| crystal | system | method | remark | result |
|---|---|---|---|---|
| first intermediate in the aqueous cleavage of the Si-N bond of Si(OSiH3)3-NHSiH3 (a cluster model of silicon oxynitride) by HF2⁻ | 3 further explicit waters, etchant at 1 mol/L, associative path; at this point: adduct | B3LYP-D4/C-PCM | - | length of the Si–N bond to the leaving group 1.749 Å; new Si–F bond length 1.764 Å; angle between the newly bound group and the leaving group at the reaction center 89 deg |
| SiHCH3 adsorbed on Ni-terminated δ-Ni2Si(100) (axes b < a < c) | - | rev-vdW-DF2 | this method missed its lab check | formation energy w.r.t. CH₄(g) + SiH₄(g) + H₂(g) -1.10 eV |
| amorphous SiO₂ with 4.1 OH/nm² | band of the antisymmetric C-H stretch of CH3 bonded to N (the lower in wavenumber of 2 such; 3 modes per cell) at the reacting site before the step O-H* + O-Hf(NEtMe)3* → (O)2Hf(NEtMe)2* + HNEtMe (earlier: Hf(NEtMe)4 binds at O-H and loses NEtMe as HNEtMe), 1.5 nm² surface cell | rev-vdW-DF2 | not checked against measurements; one small patch, and a learned potential made the glass | per-cell infrared absorption intensity for light polarized normal to the surface 2.0 km/mol |
| monoclinic (P21/c) ZrO2 with Ni on 9.38% of the cation sites and compensating vacancies on 4.69% of the O sites | stress-free, one quasi-random Zr29Ni3O61 cell | r2SCAN+rVV10 | not checked against measurements | min(a_pc, b_pc, c_pc) 5.142 Å; b_pc (a_pc ≤ b_pc ≤ c_pc) 5.173 Å; longest edge of the pseudocubic cell 5.306 Å |
| pristine Co(0001) | reaction HfCl4 → HfCl3* + Cl* at a full inhibitor layer of (dimethylamino)trimethylsilane (bound by SiMe3(NMe2) → SiC5H14N* + ½ H2; 2.0 per nm²), less one molecule per cell,, 10 Pa gas pressure, 1.47 nm² cell | transition-state theory on r2SCAN+rVV10 | not checked against measurements; from a constrained structure, not a true saddle; the product can fall back, so it assumes a further step that takes 1 s; with estimated vibrations | base-10 logarithm of the per-site net rate in s⁻¹ at 150 °C, assuming no competing reactions -0.9; base-10 logarithm of the per-site net rate in s⁻¹ at 250 °C, assuming no competing reactions -0.5; base-10 logarithm of the per-site net rate in s⁻¹ at 350 °C, assuming no competing reactions -0.2 |
| the gas-phase reaction SbH2(iPr) → SbH2 + iPr | - | ωB97M-V//PBE0-D3(BJ) | - | bond dissociation energy at 298 K (as an enthalpy) 209.5 kJ/mol; Δ_rG (298 K, 1 bar) 158 kJ/mol; Δ_rG (500 K, 1 bar) 124 kJ/mol; Δ_rG (700 K, 1 bar) 90 kJ/mol |
| HfO₂(1̄11) (monoclinic, clean surface) | intact adsorbed octafluorocyclobutane, surface coverage 0.76 nm⁻² | r2SCAN on r2SCAN+rVV10 geometries | - | ΔE_vac relative to the adsorbate-free surface -0.35 eV |
| reaction SiF₂I(g) + e⁻ → SiFI⁻(g) + F(g) | - | ωB97M-V//ωB97X-D3(BJ) | not checked against measurements | minimum energy thermochemically required for the reaction at 0 K 3.43 eV |